Cl-covered Ge(110), neutral Se atom on Ge's site, 1.36 nm² cell; r2SCAN+rVV10 (remark: includes a rearrangement of the surface; includes the strain of a crowded layer); average bond distance ⟨r⟩ to the surrounding host atoms for Se in the third atomic plane 2.59 Å